Simulation summary

compound & space group & system & method & remark & formation energy [eV/atom] \\
\hline
Ti-Ru-Cu compound Ti$_8$Ru$_3$Cu$_5$ & P4mm & - & DFT-HSE06 & - & -0.18 \\
titanium zirconium oxide (Ti$_2$Zr$_2$O) & P4/mmm & - & DFT-PBEsol & - & -1.17 \\
calcium aluminum telluride (Ca$_2$Al$_2$Te$_5$) & P$\bar{3}$m1 & - & PBEsol+D3(BJ) & - & -0.87 \\
Ga6N3PAs2 & P3m1 & - & DFT-PBEsol & - & -0.17 \\
samarium thallium telluride (SmTlTe$_2$) & R$\bar{3}$m & - & PET-OMat-S (machine-learned potential) & - & -1.09 \\
Rh5Co & P4/mmm & - & AM05 & doubtful: it includes the strain energy of another functional's geometry & 0.03 \\
PbTaNO$_2$ & P4/mmm & - & SevenNet-l3i5 (machine-learned potential) & - & -1.55 \\
thallium copper titanium telluride (TlCuTiTe$_3$) & P2$_1$/m & - & DFT-PBEsol & - & -0.45 \\
orthorhombic NbWTi2O8 & No. 21 & - & DFT-r2SCAN & - & -2.79 \\
Co-Fe-Ni compound Co$_2$Fe$_4$Ni$_3$ & C2/m & - & PET-OMat-S (machine-learned potential) & - & 0.02 \\
barium nitride (Ba$_3$N) & Cmme & - & r2SCAN+D3(BJ) & - & -0.34 \\
Y-Ti-Al compound YTi$_2$Al$_4$ & I4/mmm & - & DFT-HSE06 & doubtful: it includes the strain energy of another functional's geometry & -0.48 \\
Ni5Cu & P-6m2 & - & RPA@PBEsol & doubtful: it includes the strain energy of another functional's geometry & -0.01 \\
iron nickel hafnium oxide (FeNiHf$_2$O$_6$) & R3 & - & SCAN+rVV10 & - & -2.82 \\
bismuth oxide (BiO$_2$) & P4$_2$/mnm & started as rutile & DFT-r2SCAN & - & -1.04 \\
Au-Zn-Ga compound Au$_6$ZnGa & P$\bar{6}$m2 & - & PET-OMAD-S (machine-learned potential) & - & -0.12 \\